rutile titania (space group P4_2/mnm), F substituting for O (F_{O}), charge 0, spin 1/2, about Cs symmetry, nucleus: Ti with 6 O at 1.92 to 2.00 Å, 3.5 Å from the atom with the most spin / DD-PBE0 on HSE06 geometries (remark: not checked against measurements) / ⁴⁷Ti quadrupolar coupling constant -12.6 MHz